{"compound": "bare TiN(100)", "system": "reaction Mo(C6H6)2 → C12H11Mo* + H* (by C-H scission, on the surface's metal atoms) at a full inhibitor layer of aniline (bound by aniline → C6H6N* + ½ H2; 4.5 per nm²), 1.78 nm² cell, gas at 10 Pa", "method": "transition-state theory on r²SCAN+rVV10", "remark": "not checked against measurements; a spectator ligand has slipped on or left its metal; a structure isn't fully relaxed; with estimated vibrations", "log10 of the reactive sticking coefficient at 250 °C": -38.0}
{"compound": "deprotonation of [Al(HO2)(H2O)5]²⁺ in water to give [Al(HO2)(OH)(H2O)4]⁺ and H⁺", "system": "ligand, in any protonation state: peroxide", "method": "PBE0-D3(BJ)/SMD//B3LYP-D4 with 12 explicit outer waters", "remark": "the same calculation in ωB97M-V/SMD missed its lab check; the method's mean absolute error on like measurements is 2.2 log units", "pKa (25 °C)": 5.1}
{"compound": "single interstitial Mn atom in a-SiO2", "system": "charge state 0, ground-state site in each structural model, averaged over models", "method": "r²SCAN+rVV10 on r²SCAN geometries", "remark": "not checked against measurements; a learned potential made the glass", "solution energy referenced to bulk Mn [eV]": 2.27, "solution energy with a gas-phase Mn atom as reference [eV]": -1.18}
{"compound": "the aqueous equilibrium [Ti(OH)4(H2O)2] + C4H6O4 ⇌ [Ti(C4H5O4)(OH)3(H2O)] + 2 H2O", "system": "ligand, in any protonation state: succinate", "method": "ωB97M-V/SMD//B3LYP-D4 with no outer waters", "remark": "not checked against measurements, and ωB97M-V/SMD's mean absolute error on binding constants is 8.1 log units", "log Keq at 25 °C": 5.8, "standard Gibbs free energy of reaction at 25 °C [kJ/mol]": -33.3}
{"compound": "H out-diffusion at the Si-terminated C54-TiSi2(111) surface", "system": "axes a < b < c, the most weakly bound atom of an adsorbed layer of 10.3 H atoms/nm² (7 per cell), with the others left on the surface, from its most stable site up to 2.15 Å deep to that on the surface", "method": "RPBE on rescaled rev-vdW-DF2 geometries", "remark": "not checked against measurements; the clean surface is partly reconstructed; the shallow and deep sites lie at nearly one depth; the layer reconstructs the surface, and other reconstructions may be lower", "overall energy barrier without zero-point correction [eV]": 0.42}
{"compound": "monoclinic HfO2", "space_group": "P21/c", "system": "La on Hf's site next to a vacancy of O, on the O site with 3 Hf neighbours at a mean 2.08 Å, net spin 0 μB at charge -1 and 1 μB at charge -2", "method": "HISS", "remark": "such values missed their lab check", "E_opt (vertical), electron photoionization to the conduction band from charge -2 [eV]": 1.20}
{"compound": "Co_1 on Ir(100)", "method": "RPBE", "remark": "the same calculation in r2SCAN+rVV10 missed its lab check on barriers", "minimum activation energy for surface diffusion by hopping [eV]": 0.839, "adatom–surface atom exchange barrier, Eex [eV]": 1.155}
{"compound": "(CH3)3CN(ads) on Mo(321)", "method": "rev-vdW-DF2", "d_min(N–Mo), adsorbate N to surface Mo [Å]": 2.06, "maximum C–C bond distance in the adsorbate [Å]": 1.54, "adsorbate C–N bond length [Å]": 1.49}
{"compound": "reaction Ru(cymene)(chd)* → Ru(cymene)* + chd* on Ru(0001) precovered with 5.0 H per nm²", "system": "1.59 nm² cell, chd: 1,3-cyclohexadiene, cymene: p-cymene", "method": "rev-vdW-DF2", "remark": "this method missed its lab check on clean surfaces' barriers; the search may have missed a lower arrangement of the layer; the path may rise further; any barrier to entering the layer is left out; only an estimate, as no saddle converged", "transition-state energy referenced to the vapor-phase reactant [eV]": -0.56}
{"compound": "amorphous InGaZnO4 of low density (5.53 g/cm³)", "system": "O atom (neighbours Ga at 1.91 Å (which has 4 O), Zn at 1.91 Å (4 O), In at 2.05 Å (3 O); 2.42 Å from the defect) at an O vacancy holding one H (charge 0; as H on metal; the missing O was bonded to 3 In and 1 Ga; nearest metals Ga at 1.9 Å, In at 2.3 Å, In at 2.5 Å, In at 2.8 Å and In at 2.9 Å)", "method": "HSE06 on r²SCAN geometries", "remark": "a learned potential made the glass; this form is never the stable one in HSE06", "s-projected atomic spin population (PAW sphere) [electrons]": 0.004, "p contribution to the atom's net spin in its projector augmented-wave (PAW) sphere [electrons]": 0.070}
{"compound": "beta-Si3N4", "system": "Ag-on-Si substitution, μ_tot(q = -2) = 1 μB, μ_tot(q = -3) = 0 μB", "method": "DD-r²SCAN", "remark": "such values missed their lab check", "emission FWHM at 0 K for electron capture in charge state -2 [eV]": 0.50, "emission linewidth at 0 K for hole capture by the -3 charge state [eV]": 0.50}
{"compound": "the aqueous cleavage of the Si-N bond of Si(OH)3-NHSiH3 (a cluster model of silicon nitride) by water (helped by ethylenediamine)", "system": "3 further explicit waters, etchant at 1 mol/L, associative path", "method": "PBE0-D3(BJ)/SMD//B3LYP-D4", "remark": "this method missed its lab check", "Gibbs free energy of the product complex relative to the separated reactants at 25 °C [kJ/mol]": -17.1}
{"compound": "dissociation of aqueous [InCl3(H2O)3] into H⁺ and [InCl3(OH)(H2O)2]⁻", "method": "ωB97M-V/C-PCM//B3LYP-D4 with no outer waters and a literature proton hydration energy", "remark": "the same calculation in ωB97M-V/SMD missed its lab check", "pKa (25 °C)": 3.2}
{"compound": "gas-phase reaction SiBr3CH3 → SiBr2CH3 + Br", "method": "optB88-vdW//PBE0-D3(BJ)", "remark": "not checked against measurements", "ΔrH(298 K) [kJ/mol]": 363.7}
{"compound": "amorphous ternary oxide containing indium and gallium in a mole ratio of 1 to 5", "system": "Ga atom (bonded to 4 O; 3.86 Å from the defect) at an O vacancy holding two H (charge +2; as one H on metal and a hydroxyl; the missing O was bonded to 1 In and 3 Ga; nearest metals Ga at 1.9 Å, Ga at 2.2 Å, Ga at 2.3 Å, In at 2.5 Å and Ga at 3.6 Å)", "method": "r2SCAN meta-GGA", "remark": "not checked against measurements; a learned potential made the glass; without the cell's charged background, about 0.2 eV higher per unit of positive charge; with the core hole its sign may differ", "initial-state contribution to the Ga 1s binding energy shift from the average over Ga atoms in the defect-free film [eV]": 0.21, "Ga 1s binding energy shift without final-state effects, relative to the same atom in the absence of the defect [eV]": 0.04}
{"compound": "gas-phase reaction AsH2Me → AsH2 + Me", "method": "ωB97M(2)//PBE0-D3(BJ)", "bond dissociation energy at 298 K (as an enthalpy) [kJ/mol]": 269.5}